{"compound": "baddeleyite (ZrO₂)", "system": "nearest-neighbor Nb_Zr–La_Zr pair, charge +1, spin 1/2, about C1 symmetry, nucleus: Nb with 7 O at 1.87 to 2.30 Å, part of the defect, 4.65 Å from the atom with the most spin", "method": "r2SCAN on HSE06 geometries", "remark": "transition-metal guests' couplings missed their lab check; a lower, rearranged state exists; in a test radical the isotropic part was over 25% off the all-electron value", "isotropic part of the ⁹³Nb hyperfine tensor [MHz]": -0.44, "anisotropic hyperfine constant b of ⁹³Nb (A∥ = a + 2b) [MHz]": 0.19}